First-principles data

## Cl-covered Si₀.₅Ge₀.₅(100)(2×1) (two Cl per dimer, one on each atom), one impact of a neutral 5 eV H atom, incident along the normal, on a line that passes 0.53 Å from Cl 2.0 Å above the top and 1.22 Å from Ge at the top, slab at 0 K
r2SCAN molecular dynamics results
remark: not checked against measurements; one trajectory, not a mean
final count N_broken of broken slab bonds: 0.00

## bare (0001) surface of β-Si₃N₄ in a reconstructed form, one impact of a neutral 50 eV Ar atom, incident at 30° from the normal, on a line that passes 0.99 Å from N 1.7 Å below the top and 1.98 Å from Si 1.9 Å below the top, slab at 0 K
r2SCAN molecular dynamics results
remark: not checked against measurements; one trajectory, not a mean
final count N_broken of broken slab bonds: 0.00